Computed values

- Al2Te3Se2 (Cm): HSE06 (remark: doubtful: it includes the strain energy of another functional's geometry) energy of mixing from Al2Se5 and Al2Te5 in the I4/m structure 74.28 meV/atom